First-principles data

When AlCo2Nd (#166) is calculated with r2SCAN (remark: 4f moments left out), the magnetization M is 0.0 μB/atom. We ran r²SCAN+rVV10 on trigonal tungsten molybdenum sulfide W$_3$Mo$_{22}$S$_{47}$ (P31m, #157) (remark: the magnetic order is undecided) and found that its magnetization M is 0.0 μB/atom. When orthorhombic strontium yttrium copper oxide Sr$_2$YCu$_3$O$_7$ (Pmmm, #47) is calculated with r2SCAN, the magnetization M is 0.0 μB/atom. When orthorhombic Sr$_3$Cu$_3$Mn$_2$O$_4$S$_3$ (Pmm2, #25) is calculated with r2SCAN, the magnetization M is 0.0 μB/atom. We ran r2SCAN on orthorhombic Gd$_3$Cu$_5$ intermetallic (Cmcm, #63) (remark: the magnetic order is undecided) and found that its magnetization M is 0.0 μB/atom. We ran r2SCAN on Rb3BO3 (P21/c) and found that its magnetization M is 0.0 μB/atom. We ran r2SCAN on hexagonal Re$_6$C$_3$N (P$\bar{6}$m2, #187) and found that its magnetization M is 0.0 μB/atom. When trigonal rubidium lithium magnesium iodide RbLiMg$_2$I$_6$ (P$\bar{3}$1m, #162) is calculated with r²SCAN+rVV10, the magnetization M is 0.0 μB/atom. When cubic K$_3$Sr$_5$Ge$_4$Ta$_4$O$_{24}$ (P$\bar{4}$3m, #215) is calculated with r2SCAN (remark: the magnetic order is undecided), the magnetization M is 0.0 μB/atom. We ran r2SCAN on rhombohedral lanthanum iridium oxide La$_6$IrO$_{12}$ (R$\bar{3}$, #148) and found that its magnetization M is 0.0 μB/atom. When orthorhombic samarium tantalum oxide SmTa$_3$O$_9$ (Pmc2$_1$, #26) is calculated with r2SCAN (remark: 4f moments left out), the magnetization M is 0.0 μB/atom. We ran r2SCAN on MgDyB5O10 (#14) (remark: 4f moments left out) and found that its magnetization M is 0.0 μB/atom. When rhombohedral barium lead zirconium sulfide Ba$_3$PbZrS$_6$ (R$\bar{3}$c, #167) is calculated with r2SCAN, the magnetization M is 0.0 μB/atom. We ran HSE06 on orthorhombic yttrium hafnium tantalum oxide YHfTaO$_6$ (P2$_1$2$_1$2$_1$, #19) and found that its magnetization M is 0.0 μB/atom. We ran r2SCAN on Ni2Si (Pnma) and found that its magnetization M is 0.0 μB/atom. We ran r2SCAN on monoclinic CaSbBO$_5$ (C2/c, #15) and found that its magnetization M is 0.0 μB/atom. When monoclinic Si$_{22}$BAsO$_{48}$ (C2, #5) is calculated with r2SCAN, the magnetization M is 0.0 μB/atom. We ran HSE06 on monoclinic InGaZrSn$_4$O$_{13}$ (C2/m, #12) and found that its magnetization M is 0.0 μB/atom. We ran PBEsol on hexagonal Ta$_5$Rh$_{29}$Pt$_6$ intermetallic (P$\bar{6}$m2, #187) and found that its magnetization M is 0.0 μB/atom. When Ga15BiSb16 (I-43m) is calculated with r²SCAN+rVV10, the magnetization M is 0.0 μB/atom. We ran r2SCAN on orthorhombic AlO(OH) (Pnma, #62) and found that its magnetization M is 0.0 μB/atom. We ran r2SCAN on orthorhombic MoB$_2$O$_6$ (Pmn2$_1$, #31) and found that its magnetization M is 0.0 μB/atom. We ran r2SCAN on trigonal Zn$_3$Ga$_4$Ge$_6$N$_{14}$ (P3, #143) and found that its magnetization M is 0.0 μB/atom. We ran r2SCAN on Rh2Te2O6(TeO3) (Cc) and found that its magnetization M is 0.0 μB/atom.